| Crystal | Space group | System | Theory | Remark | Result |
|---|---|---|---|---|---|
| amorphous ternary oxide containing gallium and zinc in a mole ratio of 1 to 1 | - | O atom (bonded to 1 Ga and 3 Zn at 1.88 to 2.22 Å), quenched sample no. 5, free of defects | HSE06 on r²SCAN geometries | such values missed their lab check; a learned potential made the glass; the sign means little, as η is near 1 | quadrupole coupling C_Q of ¹⁷O -3.64 MHz |
| cobalt silicide CoSi₂ | Fm3̄m, No. 225 | Cd interstitial (Cdᵢ) | RPBE on r²SCAN geometries | not checked against measurements; it pushes an atom of Co off its site | solution energy (against bulk Cd) 3.26 eV |
| uncovered W(110) surface | - | reaction HfCl4 → HfCl3* + Cl* (dissociative adsorption), slab model with a 1.13 nm² lateral cell | RPBE//r²SCAN+rVV10 | r2SCAN+rVV10 missed its lab check on barriers; a lower path may exist | activation barrier (largest rise from a minimum to a saddle) 0.45 eV; transition-state energy (relative to the separated reactants) -0.67 eV; reverse barrier (largest rise from a minimum to a saddle) -0.01 eV |
| diamond cubic Si | - | Te on a lattice site next to a F interstitial (Te_{Si}–Fᵢ), charge 0, spin 1/2, about C3v symmetry, nucleus: F with 1 Si at 1.72 Å, part of the defect, 6.02 Å from the atom with the most spin | PBEsol on HSE06 geometries | the cell is far too small for this state; sensitive to the k-mesh; in a test radical the isotropic part was over 25% off the all-electron value | isotropic ¹⁹F hyperfine coupling a 29.5 MHz; axial ¹⁹F hyperfine coupling b (A∥ = a + 2b) 1.70 MHz |
| Si(CH₃)₂(OH)-OH + H2O reaction (aqueous, H₃PO₄-assisted, Si-O cleavage, low-k OSG cluster model) | - | with 3 extra water molecules treated explicitly, 1 mol L⁻¹ etchant, direct pathway involving no adduct | ωB97M-V/SMD//B3LYP-D4 | this method missed its lab check | Gibbs energy of the reactant complex relative to the separated reactants (25 °C) 10.7 kJ/mol; Gibbs energy of the transition state relative to the separated reactants (Si-O forms, Si-O breaks and H transfer, 25 °C) 83.4 kJ/mol; Gibbs energy of the product complex relative to the separated reactants (25 °C) 17.0 kJ/mol |
| wurtzite GaN | P6₃mc, No. 186 | Cd substitutional on Ga next to a S substitutional on N (Cd_{Ga}–S_{N}), lowest-energy structure taken separately for each charge | hybrid DFT (HSE06) | not checked against measurements | relaxation volume (charge 0) 19.9 Å³; slope of the formation energy with tensile biaxial strain in the (001) plane (charge 0) -363 meV/%; slope of the formation energy with tensile strain under uniaxial stress along [100] (charge 0, minimum over orientations) -145 meV/%; slope of the formation energy with tensile strain under uniaxial stress along [100] (charge 0, maximum over orientations) -112 meV/% |
| wurtzite AlN | - | Mn substitutional on Al (Mn_{Al}), charge 0, spin 2, about C3v symmetry, nucleus: N with 1 Mn at 1.91 Å and 3 Al at 1.91 Å, 1.91 Å from the atom with the most spin | hybrid DFT (HSE06) | - | isotropic ¹⁴N hyperfine coupling a -3.37 MHz; axial ¹⁴N hyperfine coupling b (A∥ = a + 2b) -1.88 MHz; quadrupole coupling eQVzz/h of ¹⁴N 1.85 MHz; field-gradient asymmetry η 0.00; net spin on the atom (in its Voronoi cell) -0.079 electrons; net s spin on the atom (in its PAW sphere) -0.006 electrons |
| amorphous In-Ga-Zn oxide (In:Ga:Zn = 3:2:1) | - | Ga atom (bonded to 4 O; 3.58 Å from the defect) at interstitial H (charge -1; as H on metal; nearest metals In at 1.8 Å, In at 1.9 Å, Ga at 2.9 Å, Ga at 3.0 Å and Ga at 3.1 Å) | LAK on r²SCAN geometries | such values missed their lab check; a learned potential made the glass; usually not the lowest form at this charge; includes a lasting rearrangement of the glass; the sign means little, as η is near 1 | quadrupole coupling C_Q of ⁷¹Ga -20.3 MHz |
| zinc-blende GaAs | - | antisite As on the Ga sublattice next to a B substitutional on Ga (As_{Ga}–B_{Ga}), charge 0, Cs symmetry, local vibrational mode: the 2nd highest of 3 | DFT (r2SCAN) | - | share of the mode's kinetic energy (on the defect's B) 0.93; share of the mode's kinetic energy (on an As 2.14 Å from the defect's B) 0.03; angle of the motion from a ⟨100⟩ direction (for the defect's B) 13 degrees |
| amorphous In-Ga-Zn oxide (In:Ga:Zn = 2:1:2) | - | O atom (neighbours Ga at 1.88 Å (which has 4 O), In at 2.06 Å (5 O), In at 2.30 Å (6 O); 2.24 Å from the defect) at an O vacancy (charge +2; the missing O was bonded to 2 In and 1 Ga; nearest metals Ga at 2.0 Å, In at 2.2 Å, In at 2.5 Å, Ga at 3.3 Å and Zn at 3.6 Å) | r²SCAN with half a core hole | such values missed their lab check; a learned potential made the glass; includes a lasting rearrangement of the glass | shift of the onset of the O K-edge absorption (relative to the same atom without the defect) -0.47 eV; shift of the centroid of the O K-edge absorption (relative to the same atom without the defect) 0.12 eV |
| amorphous ternary oxide containing gallium and zinc in a mole ratio of 5 to 1 | - | Ga atom (bonded to 4 O; 3.06 Å from the defect) at interstitial H (charge -1; as H on metal; nearest metals Zn at 1.6 Å, Ga at 1.7 Å, Ga at 3.0 Å, Ga at 3.1 Å and Ga at 3.6 Å) | DFT (r2SCAN) | not checked against measurements; a learned potential made the glass; usually not the lowest form at this charge; without the cell's charged background, about 0.2 eV higher per unit of positive charge; with the core hole its sign may differ | initial-state Ga 1s binding-energy shift (relative to its element's mean in the defect-free film) 0.12 eV; initial-state Ga 1s binding-energy shift (relative to the same atom without the defect) -0.09 eV |
| an extra La atom in amorphous Ga2O3 | - | charge +3, mean over cells | DD-PBE0 on r²SCAN geometries | not checked against measurements; a learned potential made the glass | barrier to migrate 10 Å from its lowest site 3.63 eV |
| substitutional O on the site of a threefold N with three Ga neighbours, near the interface between Al₂SiO₅ and GaN(0001) | - | interface 2 (Al₂SiO₅ on N-polar GaN(0001̄)), 1.3 Å into the GaN | hybrid DFT (HSE06) | one site in one model; not checked against measurements | passivation reaction energy (negative if exothermic) exchanging atoms with O2 molecules and N2 molecules (Fermi level at mid-gap of GaN) -4.17 eV |
| gas-phase ligand exchange Cu(acac)2 + SiH(CH3)3 → CuH(acac) + Si(CH3)3(OC(CH3)(CHC(CH3)(O))) | - | acac: acetylacetonate | PW6B95-D3(BJ)//ωB97X-D3(BJ) | not checked against measurements; the saddle lies below the separated products | activation enthalpy at 298 K (from separated reactants, doublet path) 86.2 kJ/mol |
| acid dissociation [FeCl₃(H₂O)₃] ⇌ [FeCl₃(OH)(H₂O)]⁻ + H₂O + H⁺ in aqueous solution | - | - | LC-ωPBE-D3(BJ)/SMD//B3LYP-D4 with no outer waters and a literature proton hydration energy | the same calculation in ωB97M-V/SMD missed its lab check; the method's mean absolute error on like measurements is 4.1 log units | pKa at 25 °C 2.0 |
| hydroxylated monoclinic ZrO₂ (001) slab, 7.5 bridging OH per nm², 5.6 OH per nm² replaced by F | - | periodic surface cell, 1.07 nm² in area | HSE06//r²SCAN+rVV10 | - | highest occupied level of the slab's upper half (relative to vacuum) -8.72 eV; lowest unoccupied level of the slab's upper half (relative to vacuum) -3.19 eV |